Calculated properties

Ta2RuFe3 [P63/mmc], (10-10) surface, 8.2 Å film | HSE06 hybrid DFT | E_vac − EF: 4.30 eV
Fe3CoPt4Ni6 [Pm] | MACE-MPA-0 (machine-learned potential) | formation energy from the elements: -0.01 eV/atom
CsPS3 [Immm] | HISS | calculated maximum gap around the Fermi energy: 3.543 eV | calculated HOMO-LUMO gap: 3.543 eV
CaSn2, (10-10) film, about 12 Å thick, with Ge for the outermost Sn | HSEsol (remark: doubtful: this k-mesh is coarse for a metal) | E_vac − EF: 4.44 eV
AlF3 [Pm-3m], Ge substituting for Al, 1 in 16 | TM (remark: doubtful: it includes the strain energy of another functional's geometry) | substitution energy E_sub: 7.37 eV
ScFe6Ge4 [R-3m], (0001) surface, 13.1 Å film | r2SCAN meta-GGA (remark: not the ground state) | surface energy σ: 1.55 J m-2
TaW2ReSe8 [Pmm2] | DFT-LDA | net magnetic moment μ: 0.00 μB/atom
MgNbPd6 [P4/mmm], neutral Pd-site vacancy (VPd) (next to 4 Mg and 8 Pd), 32-atom supercell | GGA-PBEsol | electronic density of states near the Fermi level (within about 0.4 eV): 0.508 states/eV per atom
Hf2WGa2 [P4/mbm], neutral antisite W on the Hf sublattice (WHf), 30-atom supercell | r2SCAN meta-GGA | average outward movement of the atoms coordinating the defect site: -0.045 Å | maximum host-atom displacement: 0.075 Å
LaCuZnGa2 [I-4m2], neutral Cu-on-Ga antisite, 25-atom cell | GGA-PBEsol | electronic density of states near the Fermi level (within about 0.4 eV): 0.514 states/eV per atom
BaCuCrTe3 [P21/m] | optB88-vdW | net magnetic moment μ: 0.50 μB/atom
ordered ZnSe0.8Te0.2 [Imm2], neutral native Zn interstitial (Zn_i), 30-atom cell, μi = μi(pure element) | r2SCAN meta-GGA | defect formation energy: 2.83 eV